Within PBEsol+D3, HMgOF (Pmn21, #31) (remark: doubtful: it includes the strain energy of another functional's geometry) is found to have a formation energy of -2.51 eV per atom.
Within r²SCAN+SOC, Mg2PtSn (P63/mmc, #194) is found to have a formation energy of -0.59 eV per atom.